DFT results

Within PBEsol, the Ge₂SiSn₂(1 1 0) surface (C2/m, #12) (t_film = 9.7 Å) is found to have a surface energy of 0.6 J/m2. C substituting for S in Pd2InS3 (P-3m1) (1 in 18) was studied in PET-MAD-S 1.6 (machine-learned potential), where its substitution energy equals 3.9 eV. Nb6AlGa (Pm-3) was studied in LDA, where its density of states within about 0.4 eV of the Fermi level equals 1.289 states/eV per atom. Li₄SSe (P4/mmm, #123) was studied in r²SCAN, where its lattice constant a equals 4.115 Å and its lattice constant c equals 5.842 Å. Within r²SCAN, V_{Te}⁰ (site 3 of 3) in MoSeTe₃Zr (P3m1, #156) (24-site supercell) (remark: doubtful: the average over energy may be far from the value at the Fermi level itself, and can even change the other way) is found to have a density of states within about 0.4 eV of the Fermi level of 0.249 states/eV per atom. Ba2SrCaBi2 (P-4m2) was studied in LDA, where its volume equals 38 Å³/atom. Within r²SCAN, the sodium carbide(0 1 0) surface (Immm, #71) (t_film = 8.1 Å) is found to have a surface energy of 0.6 J/m2. AlBaCuSi₂ (I4̄m2, #119) was studied in r2SCAN+rVV10, where its density of states within about 0.2 eV of the Fermi level equals 0.210 states/eV per atom. Within rMS-RPBEl, Fe3Co2Pd (P4/mmm) is found to have a magnetic moment of 2.1 μB/atom. Within r²SCAN, the SSb₂W(1 1 0) surface (C2/m, #12) (t_film = 15.6 Å) is found to have a work function of 4.5 eV. Y_{W} in α-tungsten (on 1 of 32 sublattice sites) was studied in r2SCAN+SOC, where its density of states within about 0.4 eV of the Fermi level equals 0.382 states/eV per atom. Within r²SCAN, BaF₈Mo₂ (Immm, #71) (remark: not the ground state) is found to have a largest spin moment on one atom of 1.925 μB. A sheet of InS₆Sb₃ (P2₁/m, #11) (layer number N = 1) was studied in HISS+SOC, where its theoretical band gap equals 2.0 eV. Within HSE06, Zr_{Sr} in Ge₃Pd₆Sr₂ (P31m, #157) (on 1 of 6 sublattice sites) (remark: doubtful: it includes the strain energy of another functional's geometry) is found to have a substitution energy of 0.4 eV. Sb_{Hg} in wurtz-stannite Cu₂HgSe₄Si (on 1 of 4 sublattice sites) was studied in PET-MAD-S 1.6+D3(BJ) (machine-learned potential), where its substitution energy equals 1.3 eV. Within PBEsol, Ag₂AuIn (P3̄m1, #164) is found to have a lowest optical phonon at the zone centre (negative if imaginary) of 48.81 cm⁻¹. Within PBEsol, the (110) surface of Mg2NbIr (F-43m) (13.5 Å film) is found to have a surface energy of 1.8 J/m2. Within LDA, As_{Ge} (9-fold site) in Co₂Ge₂Ni (Pmma, #51) (on 1 of 12 sublattice sites) is found to have a density of states within about 0.4 eV of the Fermi level of 0.731 states/eV per atom. Ga₃Pt₂ (C2/m, #12) was studied in SG4, where its density of states within about 0.4 eV of the Fermi level equals 0.243 states/eV per atom. Within r²SCAN, the In₄PdPt₂(101̄1) surface (R3̄m, #166) (t_film = 3.6 Å) is found to have a work function of 4.1 eV. Within RPA@r2SCAN, Cu4Al2InGaO8 (C2/m) is found to have an energy of mixing from Cu2AlGaO4 and Cu2AlInO4 in the P2/m structure of 12.34 meV/atom. Sn_{P} (4-fold site) in P₃Sr₂Zn₂ (P1̄, #2) (on 1 of 12 sublattice sites) was studied in r2SCAN+rVV10 (remark: doubtful: it includes the strain energy of another functional's geometry), where its substitution energy equals 2.1 eV. Within PBEsol, Se substituting for S (next to 3 Re) in Re3SnS4Te4 (R3m) (1 in 16) is found to have a density of states within about 0.4 eV of the Fermi level of 0.407 states/eV per atom. beta-AuTi₃ (Pm3̄n, #223) was studied in WC, where its density of states within about 0.4 eV of the Fermi level equals 1.115 states/eV per atom.